DFT results

MnB2GeO6 (R-3), neutral missing O atom, 40-site supercell by r2SCAN+rVV10 => calculated width of the largest electronic gap close to EF 2.846 eV, calculated HOMO-LUMO gap 2.846 eV
H8CdCuO4Cl4 (P-1), neutral native Cd interstitial, 36-site supercell by r²SCAN => calculated width of the largest electronic gap close to EF 1.970 eV, calculated HOMO-LUMO gap 1.970 eV
HfSc2SiO7 (Cm), Se at the O position (site 3 of 5), 3.57% Se doping by r2SCAN+D3(BJ)-ATM (remark: doubtful: the cell isn't fully relaxed) => calculated width of the largest electronic gap close to EF 3.953 eV, calculated HOMO-LUMO gap 3.953 eV
HNiOCl (Cm) by GGA-PBEsol => calculated width of the largest electronic gap close to EF 0.754 eV, calculated HOMO-LUMO gap 0.754 eV
ilmenite TiNiO3 (R-3) by DD-r2SCANH (remark: not the ground state) => calculated width of the largest electronic gap close to EF 3.613 eV, calculated HOMO-LUMO gap 3.613 eV, largest atomic spin magnetic moment 1.704 μ_B [observed: ordered moment 2.25 μB (ilmenite, for Ni)]
WCoMg2O6 (R3), neutral missing W atom, 40-site supercell by HSE03 => calculated width of the largest electronic gap close to EF 1.546 eV, calculated HOMO-LUMO gap 1.546 eV, total spin magnetic moment of the cell 12 μ_B, largest atomic spin magnetic moment 2.664 μ_B
InGa2P2As (P3m1) by r2SCAN+SOC => calculated width of the largest electronic gap close to EF 0.998 eV, calculated HOMO-LUMO gap 0.998 eV
Sn2BaO3 (C2/c), H at the O position (site 2 of 2), 1 in every 18 substituted by r2SCAN+D3(BJ) => calculated width of the largest electronic gap close to EF 1.014 eV, calculated HOMO-LUMO gap 0.000 eV
AlGaSb2 (C222) by LDA => calculated width of the largest electronic gap close to EF 0.541 eV, calculated HOMO-LUMO gap 0.541 eV
Al3InP4 (P-4m2), neutral native P interstitial, 64-site supercell by HSE => calculated width of the largest electronic gap close to EF 1.759 eV, calculated HOMO-LUMO gap 0.000 eV
YAgZrS4 (Imma), neutral S vacancy (next to 1 Ag, 1 Y and 2 Zr), 28-atom cell by HSE => calculated width of the largest electronic gap close to EF 1.455 eV, calculated HOMO-LUMO gap 1.455 eV
breyite (CaSiO3) (P-1), Sc at the Ca position (site 1 of 3), 1 in every 6 substituted by HSE => calculated width of the largest electronic gap close to EF 5.753 eV, calculated HOMO-LUMO gap 0.748 eV, total spin magnetic moment of the cell 1 μ_B, largest atomic spin magnetic moment 0.668 μ_B